DFT results

GW (G₀W₀@r2SCAN) run on monoclinic ordered In0.375Ga0.125Al0.5Sb in No. 6 finished: computed band gap = 1.1 eV
r2SCAN+D3(BJ) run on monoclinic InNaK2As2 in No. 15, Ge replacing As, 1 out of 8 finished: net spin moment of the cell = 1 μB, largest spin moment on one atom = 0.279 μB
DFT (r2SCAN) run on Ti10Ge3Si3 in P-62m, Ni substituting for Si, 1 in 6 finished: lattice constant a = 7.481 Å, lattice constant c = 5.163 Å, mean distance from the doped site to its 11 nearest neighbours = 2.709 Å, change in volume per atom = -0.349 %
PET-OMAD-S (machine-learned potential) run on monoclinic Y3LaCa4Te7S in No. 12, middle impurity pair finished: interaction energy of the pair (negative for attraction) = 0.237 eV
hybrid DFT (HSE06) run on rhombohedral Al3Ga4P3As4 in No. 160, Ge replacing Ga (site 1 of 4), 25% Ge substitution finished: computed widest gap near the Fermi level = 0.227 eV, computed gap between filled and empty levels = 0.000 eV
r2SCAN-L run on SrNiF6 in R-3m, (11-20) surface, 7.1 Å film finished: ionization energy = 8.9 eV
DFT (r2SCAN) run on orthorhombic MnReTa2 in No. 51 finished: density of states within about 0.4 eV of the Fermi level = 0.281 states/eV per atom, shear modulus (Hill average) = 145.4 GPa, Young's modulus (Hill average) = 370.6 GPa, Poisson's ratio (Hill average) = 0.274, longitudinal speed of sound in a polycrystal = 5.332 km/s, transverse speed of sound in a polycrystal = 2.975 km/s
DFT-PBEsol run on hexagonal Sn3PtRu2Mg3 (10-10) surface in No. 189, 19.4 Å slab (remark: doubtful) finished: density of states within about 0.2 eV of the Fermi level = 0.505 states/eV per atom